DFT results

crystal	space group	method	ρ [g/cm3]	decomposition energy (negative if stable) [meV per atom]	cohesive energy [eV per atom]	D(E$_F$) [per eV per atom]
AlTi$_2$B$_6$	P6/mmm	r²SCAN	4.11	35	6.28	0.19